Calculated properties

1. MgPd2Cu in Fm-3m, element: Cu: r2SCAN, harmonic min ω_opt(Γ) (r2SCAN, < 0 if imaginary) 144 cm-1, highest Γ-point phonon frequency without LO-TO splitting (r2SCAN) 287 cm-1, r2SCAN minimum phonon frequency ω_min over cell-doubling modes (< 0 if imaginary) 60 cm-1, largest imaginary phonon frequency (r2SCAN, given as negative, 0 if none) 0 cm-1, maximum phonon frequency (r2SCAN) 294 cm-1, centre of gravity of the r²SCAN vibrational density of states 169 cm-1
2. Ca2Cd2N in P-3m1: r2SCAN, harmonic min ω_opt(Γ) (r2SCAN, < 0 if imaginary) 43 cm-1, highest Γ-point phonon frequency without LO-TO splitting (r2SCAN) 445 cm-1, r2SCAN minimum phonon frequency ω_min over cell-doubling modes (< 0 if imaginary) -10 cm-1, largest imaginary phonon frequency (r2SCAN, given as negative, 0 if none) -10 cm-1, maximum phonon frequency (r2SCAN) 499 cm-1
3. Pd3W4Se4S10 in C2: r2SCAN+rVV10, harmonic min ω_opt(Γ) (r2SCAN, < 0 if imaginary) 5 cm-1, highest Γ-point phonon frequency without LO-TO splitting (r2SCAN) 441 cm-1, r2SCAN minimum phonon frequency ω_min over cell-doubling modes (< 0 if imaginary) 3 cm-1, largest imaginary phonon frequency (r2SCAN, given as negative, 0 if none) 0 cm-1, maximum phonon frequency (r2SCAN) 441 cm-1, centre of gravity of the r²SCAN vibrational density of states 244 cm-1
4. RaPbF4 in Cm: r2SCAN, harmonic min ω_opt(Γ) (r2SCAN, < 0 if imaginary) 21 cm-1, highest Γ-point phonon frequency without LO-TO splitting (r2SCAN) 294 cm-1, r2SCAN minimum phonon frequency ω_min over cell-doubling modes (< 0 if imaginary) -23 cm-1, largest imaginary phonon frequency (r2SCAN, given as negative, 0 if none) -23 cm-1, maximum phonon frequency (r2SCAN) 329 cm-1
5. γ-LiFeO2 in I41/amd: harmonic phonons (r2SCAN, with PBE+U's Born charges) min ω_opt(Γ) (r2SCAN, < 0 if imaginary) 130 cm-1, highest Γ-point phonon frequency without LO-TO splitting (r2SCAN) 526 cm-1, r2SCAN minimum phonon frequency ω_min over cell-doubling modes (< 0 if imaginary) 107 cm-1, largest imaginary phonon frequency (r2SCAN, given as negative, 0 if none) 0 cm-1, maximum phonon frequency (r2SCAN) 642 cm-1, centre of gravity of the r²SCAN vibrational density of states 353 cm-1
6. SrIn4 in I4/mmm, element: Sr: r2SCAN, harmonic min ω_opt(Γ) (r2SCAN, < 0 if imaginary) -21 cm-1, highest Γ-point phonon frequency without LO-TO splitting (r2SCAN) 178 cm-1, r2SCAN minimum phonon frequency ω_min over cell-doubling modes (< 0 if imaginary) 10 cm-1, largest imaginary phonon frequency (r2SCAN, given as negative, 0 if none) -21 cm-1, maximum phonon frequency (r2SCAN) 183 cm-1
7. ZrNI in I-4m2: r2SCAN+rVV10, harmonic min ω_opt(Γ) (r2SCAN, < 0 if imaginary) 23 cm-1, highest Γ-point phonon frequency without LO-TO splitting (r2SCAN) 645 cm-1, r2SCAN minimum phonon frequency ω_min over cell-doubling modes (< 0 if imaginary) -28 cm-1, largest imaginary phonon frequency (r2SCAN, given as negative, 0 if none) -28 cm-1, maximum phonon frequency (r2SCAN) 767 cm-1
8. PbPo in Fm-3m: r2SCAN+rVV10, harmonic min ω_opt(Γ) (r2SCAN, < 0 if imaginary) 18 cm-1, highest Γ-point phonon frequency without LO-TO splitting (r2SCAN) 18 cm-1, r2SCAN minimum phonon frequency ω_min over cell-doubling modes (< 0 if imaginary) 15 cm-1, largest imaginary phonon frequency (r2SCAN, given as negative, 0 if none) 0 cm-1, maximum phonon frequency (r2SCAN) 99 cm-1, centre of gravity of the r²SCAN vibrational density of states 57 cm-1
9. AlRh(BO3)2 in R-3, element: Al: r2SCAN, harmonic min ω_opt(Γ) (r2SCAN, < 0 if imaginary) 308 cm-1, highest Γ-point phonon frequency without LO-TO splitting (r2SCAN) 1285 cm-1, r2SCAN minimum phonon frequency ω_min over cell-doubling modes (< 0 if imaginary) 155 cm-1, largest imaginary phonon frequency (r2SCAN, given as negative, 0 if none) 0 cm-1, maximum phonon frequency (r2SCAN) 1402 cm-1, centre of gravity of the r²SCAN vibrational density of states 596 cm-1
10. Ca2AlSbO6 in P21/c, element: Sb: r2SCAN, harmonic min ω_opt(Γ) (r2SCAN, < 0 if imaginary) 132 cm-1, highest Γ-point phonon frequency without LO-TO splitting (r2SCAN) 782 cm-1, r2SCAN minimum phonon frequency ω_min over cell-doubling modes (< 0 if imaginary) 97 cm-1, largest imaginary phonon frequency (r2SCAN, given as negative, 0 if none) 0 cm-1, maximum phonon frequency (r2SCAN) 791 cm-1, centre of gravity of the r²SCAN vibrational density of states 378 cm-1
11. MoReO6 in Fm-3m: r2SCAN, harmonic min ω_opt(Γ) (r2SCAN, < 0 if imaginary) 32 cm-1, highest Γ-point phonon frequency without LO-TO splitting (r2SCAN) 1018 cm-1, r2SCAN minimum phonon frequency ω_min over cell-doubling modes (< 0 if imaginary) -92 cm-1, largest imaginary phonon frequency (r2SCAN, given as negative, 0 if none) -92 cm-1, maximum phonon frequency (r2SCAN) 1018 cm-1, r2SCAN octahedral tilt mode frequency (negative if imaginary) 32 cm-1
12. B1 YTe: r2SCAN+rVV10, harmonic min ω_opt(Γ) (r2SCAN, < 0 if imaginary) 174 cm-1, highest Γ-point phonon frequency without LO-TO splitting (r2SCAN) 174 cm-1, r2SCAN minimum phonon frequency ω_min over cell-doubling modes (< 0 if imaginary) 10 cm-1, largest imaginary phonon frequency (r2SCAN, given as negative, 0 if none) 0 cm-1, maximum phonon frequency (r2SCAN) 176 cm-1, centre of gravity of the r²SCAN vibrational density of states 110 cm-1